Within HSE06, the (112̄0) surface of AlGeP (space group P3m1, No. 156) (7.8 Å thick film) is found to have a calculated band gap Eg of 1.1 eV.
Within HSE06, a (101) film of Nb2Cu (about 8 Å thick) is found to have a mean density of states in a window of roughly ±0.2 eV centred on EF of 0.897 states/eV per atom.
The (100) surface of YRh₂B₂C (space group I4/mmm, No. 139) (5.6 Å thick film) was studied in r2SCAN+SOC, where its mean density of states in a window of roughly ±0.2 eV centred on EF equals 0.354 states/eV per atom.
Within LDA, LaCo₃CuC (space group P6/mmm, No. 191) is found to have a mean density of states in a window of roughly ±0.4 eV centred on EF of 0.936 states/eV per atom.